{"formula": "ordered Hf0.5Zr0.5O2", "sg": "Pc, No. 7", "case": "interstitial hydrogen complexed with a magnesium-for-hafnium substitution, polar orthorhombic phase, Hf and Zr in alternate (001) planes, charge -1, atom: O with 1 H at 0.97 Å, 1 Mg at 2.13 Å, 1 Hf at 2.24 Å and 1 Zr at 2.31 Å, 1.0 Å from the defect", "xc": "HSE06 ΔSCF on r2SCAN geometries", "remark": "such values missed their lab check", "O 1s core-level shift relative to the same site in the perfect crystal [eV]": 1.72, "O 1s core-level shift with respect to the site-averaged pristine bulk value [eV]": 1.48}
{"formula": "low-density non-crystalline InGaZnO4 (mass density 4.75 g/cm³)", "case": "O atom (neighbours Ga at 1.86 Å (which has 3 O), Zn at 1.88 Å (4 O), In at 2.23 Å (6 O), Zn at 2.31 Å (5 O); 2.87 Å from the defect) at interstitial H (charge -1; as H on metal; nearest metals Ga at 1.6 Å, Zn at 2.4 Å, Ga at 3.3 Å, Zn at 3.4 Å and Zn at 3.5 Å)", "xc": "HSE06 ΔSCF on r2SCAN geometries", "remark": "not checked against measurements; a learned potential made the glass; usually not the lowest form at this charge; without the cell's charged background, about 0.2 eV higher per unit of positive charge", "ΔBE(O 1s) relative to the O mean in the defect-free film [eV]": -0.13}